Task: estimate the LAK result for SiSn in R-3m, rhombohedral (+0.5% uniaxial strain along [0001]).
Answer: volume 28.3 Å³/atom

Task: estimate the HISS result for CoGe2NiSi2 in R-3m, rhombohedral.
Answer: calculated band gap 0.00 eV

Q: What does r²SCAN give for Cu2HgSSeSiTe2 in Cm, monoclinic?
A: The volume is 24.5 Å³/atom.

Task: estimate the optB88-vdW result for Se2Te2WZr in P3m1, trigonal.
Answer: elastic constant C33 37.69 GPa, elastic constant C44 13.01 GPa and Poisson's ratio (Hill average) 0.237

Q: What does BLYP give for Al4AsB2Sb5 in P3m1, trigonal?
A: The volume is 26.5 Å³/atom.

Task: estimate the MACE-MPA-0 (machine-learned potential) result for ZrCuPdAu in Pmmm (remark: doubtful: it relaxed to a cell whose proportions differ from the given one's by over 8%).
Answer: volume 16.9 Å³/atom

Q: What does PBEsol give for Pb6Se7Sn in R-3m, rhombohedral?
A: The volume is 28.1 Å³/atom.

Q: What does r2SCAN+rVV10 give for Hf2Se2TaTe4 in P3m1, trigonal?
A: The lowest optical phonon at the zone centre (negative if imaginary) is 18.15 cm⁻¹.

Q: What does r²SCAN give for Ba2MgCdAu4Zn4 in C2/m (on the lattice of Ba2MgInAu4Zn4)?
A: The density of states within about 0.4 eV of the Fermi level is 0.429 states/eV per atom.

Q: What does PBEsol give for AgAlMg2Se4 in I-42m, tetragonal (+1.6% biaxial strain in the (001) plane)?
A: The static permittivity is 8.3.

Task: estimate the N12 result for In2Al3GaAs4P2 in Cm (at 3 GPa).
Answer: calculated smallest direct gap 0.894 eV

Q: What does sX-LDA give for HgMgSe4Te2Zn4 in Cm, monoclinic (remark: doubtful: it includes the strain energy of another functional's geometry)?
A: The energy of mixing from MgZn5Se4Te2 and MgHg5Se4Te2 in the P31m structure is 5.584 meV/atom.